- PoSe2 (space group R-3m), +1% uniaxial strain along [1-100]: rev-vdW-DF2 calculated E_gap 0.2 eV
- H4PbNCl3 (space group R3): r²SCAN conduction-band effective mass 0.52 m_0
- Pb2Hg2Se3Te (space group P3m1): PET-OMat-S (machine-learned potential) arithmetic mean of the Voigt and Reuss shear moduli 13.39 GPa, aggregate Young's modulus Y (VRH) 35.70 GPa, Voigt-Reuss-Hill Poisson ratio ν_VRH 0.333, polycrystalline longitudinal elastic wave velocity v_l 2.662 km s⁻¹, transverse acoustic velocity v_T in polycrystalline form 1.331 km s⁻¹, θ_D from elastic constants 139.4 K
- hafnium germanate (space group I4_1/a): MS2 calculated E_gap 4.7 eV
- Hf5Fe4Al (space group P4/mmm): r²SCAN (remark: doubtful) electron spin polarization in an energy window around E_F 23.72 %
- LaCN2Cl (space group P2_1/m), -3.6% equibiaxial strain in (001), other strain components zero: vdW-DF (remark: doubtful) hole effective mass m_h* harmonically averaged over directions 0.907 m_0
- InSnCu2 (space group P-3m1), ordering with P-3m1 symmetry, 50% of pairs unlike: LDA average volume per atom 18 A^3/atom
- NbW7 (space group P4/mmm), P = 12 GPa: OFR2 N(E) within ~0.2 eV of E_F 0.363 states/eV per atom
- SnClF3 (space group Cmcm), P = 4 GPa: r²SCAN+rVV10 calculated lowest direct band-gap energy E_dir 2.941 eV
- La3Mg4Lu (space group P4/mmm), +2.25% equibiaxial strain in (001), other strain components zero: MACE-MPA-0 (machine-learned potential) strain energy 7.750 meV per atom, ⟨σ_∥⟩ (tension positive) 1.809 GPa
- metallic lead (space group Pm-3n): OFR2 (remark: doubtful: the k-mesh, or the interpolation on it, may be too coarse) N(E) within ~0.2 eV of E_F 0.639 states/eV per atom
- Na2LiMoO3F3 (space group R3): PET-OMat-S (machine-learned potential) average volume per atom 13 A^3/atom